Simulation summary

We ran r2SCAN on MnNi2Ge3 in Cmmm, No. 65 and found that its magnitude of e²qQ/h at the Ni site is 9.40 MHz and its highest ν_NQR(Ni) is 4.96 MHz.